Computed values

Ti4CoZn3 in P4/mmm / HSE12 / DOS near E_F (about ±0.2 eV): 0.372 states/eV per atom
Ti3Cu in Pm-3m, no. 221 / r2SCAN / DOS near E_F (about ±0.2 eV): 1.602 states/eV per atom / average Fermi velocity: 1.619 10⁵ m/s
Mn2Rh4NiPd in Cmmm, no. 65 / r2SCAN / DOS near E_F (about ±0.2 eV): 1.159 states/eV per atom / spin polarization around the Fermi energy: 29.71 % / highest spin moment of any atom: 3.610 μB
Mo3Se4 in R-3m, no. 166, cell parameters taken from Bi3Se4 / LDA / DOS near E_F (about ±0.2 eV): 0.834 states/eV per atom
PdNb2Se6 in C2/m, no. 12 / LDA (VWN) / DOS near E_F (about ±0.2 eV): 0.223 states/eV per atom
AgCu2Al5 in Cm, no. 8 / r2SCAN+SOC / DOS near E_F (about ±0.2 eV): 0.279 states/eV per atom
Zr4NiGaN2 in P-6m2 / BEEF-vdW / DOS near E_F (about ±0.2 eV): 0.711 states/eV per atom
NbRu4Ge3 in Pmmm, no. 47 / r2SCAN / DOS near E_F (about ±0.2 eV): 0.366 states/eV per atom